Calculated properties

polar orthorhombic (Pca21) ZrO2 with Mn on 3.12% of the cation sites and compensating vacancies on 1.56% of the O sites, stress-free, one quasi-random Zr31MnO63 cell
functional: r²SCAN+rVV10
⟨Z*⟩ of Mn: 2.47 e
⟨Z*⟩ of Zr: 5.35 e
⟨Z*⟩ of O: -2.67 e

tetragonal (P42/nmc) Hf0.5Zr0.5O2 with Mn on 3.12% of the cation sites and compensating vacancies on 1.56% of the O sites, stress-free, one quasi-random Zr16Hf15MnO63 cell
functional: r²SCAN+rVV10
⟨Z*⟩ of Mn: 2.53 e
⟨Z*⟩ of Hf: 5.28 e
⟨Z*⟩ of Zr: 5.39 e
⟨Z*⟩ of O: -2.67 e